formula & space group & theory & elastic constant C44 [GPa] & VRH Poisson's ratio & Vickers hardness predicted by an empirical model [GPa] & polycrystalline longitudinal sound velocity [km/s] & transverse sound velocity v_t of the polycrystalline aggregate [km/s] & Debye temperature from elastic constants [K] \\
\hline
Al5AsSb4 & No. 82 & SevenNet-0+D3(BJ) (machine-learned potential) & 23.36 & 0.354 & 2.791 & 4.421 & 2.101 & 232.8 \\